DFT results

evGW0@r²SCAN run on C10H10Fe (P21/c, no. 14), under 4 GPa pressure finished: calculated smallest direct gap = 5.003 eV
PBEsol+DMFT run on CrAg2 (Cmcm, no. 63), at the lattice parameters of CrPt2 finished: largest lasting moment of a d shell in the paramagnet = 4.399 μB, largest instantaneous moment of a d shell = 4.473 μB
r2SCAN run on WTiSn2Se8 (C2/m, no. 12), biaxially strained by +0.5% in the (001) plane finished: energy relative to the unstrained cell = 0.239 meV/atom, mean in-plane stress, positive in tension = 0.315 GPa
PBEsol run on In2PAs (P4/mmm) finished: calculated band gap = 0.00 eV
optB86b-vdW run on Bi2Ta2O7 (Fd-3m, no. 227) finished: density of states within about 0.4 eV of the Fermi level = 0.540 states/eV per atom
HSE06 run on Ca4CuO5 (I4/m, no. 87) finished: net moment = 0.10 μB per atom
r2SCAN run on HgIn2PbI3Cl (P-1, no. 2), P1 ordered phase, 47% dissimilar pairs finished: mean electron mass = 0.31 electron masses
PBEsol run on Ge5S2Se2Te (C2/m, no. 12) finished: volume = 21.5 Å³ per atom
PBEsol run on layered perovskite distrontium titanate, under biaxial strain of +1.5% in the (001) plane, other dimensions fixed finished: mean distance to the nearest neighbour = 2.116 Å, shortest distance from Ti to its first shell of neighbours = 1.967 Å, longest distance from Ti to its first shell of neighbours = 1.977 Å
TASK run on GeSnPAs (I212121, no. 24) finished: density of states within about 0.2 eV of the Fermi level = 0.186 states/eV per atom
PBEsol run on Ta4V5 (P-3m1, no. 164), at the lattice parameters of Ta4Nb5 finished: mean distance to the nearest neighbour = 2.769 Å, mean distance from the V site to its 8 nearest neighbours = 2.826 Å
r2SCAN run on SrNi2SiGe (I4mm, no. 107) finished: energy of formation = -0.54 eV per atom